First-principles data

1. gaseous Mg(vinyl)2, name: divinylmagnesium: ωB97X-D3(BJ) Hirshfeld charge on Mg 0.69 e, Hirshfeld charge on each vinyl ligand -0.34 e
2. bare Mo(110), reacted TiCl4 (split into Cl2Ti (on Mo) and 2 × Cl (on Mo)), coverage 0.89 per nm²: r2SCAN on r2SCAN+rVV10 geometries (remark: other products may be lower) work function (WF) of the surface with the adsorbed species 4.31 eV
3. gas-phase dissociation LiMe → Li + CH3: B2GP-PLYP-D3(BJ)//ωB97X-D3(BJ) (remark: not checked against measurements) bond dissociation energy D_0 1.92 eV
4. clean (111) facet of Pt, reaction RuCpEt(CO)2 → Ru(C5H5)(CO)2* + Et* (RuCpEt(CO)2 = dicarbonyl(cyclopentadienyl)(ethyl)ruthenium), 1.07 nm² cell: r2SCAN+rVV10 (remark: its electronic state is in doubt) Ru–C separation at the saddle point for the bond that breaks 2.44 Å, lower bound for the imaginary normal-mode frequency of the first-order saddle point 384 cm-1
5. wurtzite AlN with In on 8.33% of the cation sites and Y on 8.33% of the cation sites, stress-free, one quasi-random Al40In4Y4N48 cell, single domain: HSE (remark: not checked against measurements) piezoelectric tensor component e33 1.56 C m⁻², piezoelectric tensor component e31 -0.63 C m⁻², piezoelectric tensor component e15 -0.37 C m⁻², effective thin-film piezoelectric coefficient e31,f -1.17 C m⁻²
6. H interstitial in 3:2:1 (In:Ga:Zn) amorphous In-Ga-Zn oxide, charge -1, with H bonded to Ga at 1.67 Å, Zn at 1.69 Å, and 2.32 Å from the nearest O: r²SCAN (remark: a learned potential made the glass; this method's wavenumbers just missed their lab check) largest harmonic wavenumber of the hydrogen vibrations 1580 cm-1, H Bader charge -0.46 e
7. amorphous Ga-Zn oxide (Ga:Zn = 1:2), H atom (of a hydroxyl; nearest O at 0.989 and 1.73 Å; its O has Ga at 1.88 Å (which has 4 O), Zn at 1.99 Å (4 O)) at interstitial H (charge +1; as a hydroxyl; nearest metals Ga at 2.4 Å, Zn at 2.4 Å, Zn at 2.4 Å, Zn at 2.7 Å and Zn at 2.9 Å): HSE06 on r2SCAN geometries (remark: such values missed their lab check, which had only other elements; a learned potential made the glass; includes a lasting rearrangement of the glass) C_Q(²H) 0.219 MHz, electric-field-gradient (EFG) asymmetry η 0.10
8. a-In–Ga–Zn–O with cation ratio In:Ga:Zn = 1:2:1, O atom (bonded to 2 In and 2 Zn; 3.46 Å from the defect) at interstitial H (charge -1; as H on metal; nearest metals Zn at 1.5 Å, Ga at 2.1 Å, In at 3.3 Å, Zn at 3.4 Å and Ga at 3.5 Å): LAK on r2SCAN geometries (remark: such values missed their lab check; a learned potential made the glass; usually not the lowest form at this charge; includes a lasting rearrangement of the glass; the sign means little, as η is near 1) ¹⁷O quadrupole coupling C_Q (eQV_zz/h) 2.51 MHz
9. the reaction Ni(CH2CHCH2)2(g) + Si2H6(g) → NiSi2(s) + 3 C2H2(g) + 5 H2(g): ωB97M(2) with measured sublimation enthalpies and rev-vdW-DF2's formation energy of the solid (remark: the same calculation in ωB97M-V missed its lab check) change in enthalpy on reaction, ΔH, at 298 K 4.82 eV
10. atomic hydrogen adsorbed on the Al-terminated (100) surface of RuAl with 22.3 preadsorbed ruthenium atoms per nm², 1.07 nm² cell: rev-vdW-DF2 (remark: this method missed its lab check on clean surfaces; the surface itself rearranges; the layer rearranges into a lower form than its reference; the layer is metastable) ΔE_f (vs. H2(g)) -1.31 eV, weakening of adsorption relative to the clean surface (positive if weaker) -1.11 eV
11. the reaction cyclo[CH(SiCl)CHCHCHCH]* → cyclo[CH(Si)CHCHCHCH]* + Cl* on Si-terminated C49-TiSi2(021) (axes a < c < b): harmonic transition-state theory on rev-vdW-DF2 (remark: this method missed its lab check on barriers) log10(k_f/s⁻¹) at 200 °C 6.1, log10(k_f/s⁻¹) at 300 °C 7.2, log10(k_f/s⁻¹) at 400 °C 8.0, log10 of the reverse rate coefficient in s⁻¹ per surface site at 300 °C, for unit coverages of the reacting species 2.5
12. single F atom inserted into amorphous Ti35Si22N43, in one cell, at the most stable site, with nearby atoms Ti 2.02, Ti 2.02, N 2.59 Å away, without zero-point energy: r²SCAN (remark: not checked against measurements; a learned potential made the glass) E_sol (most stable site, per atom, vs. F2 gas) -4.31 eV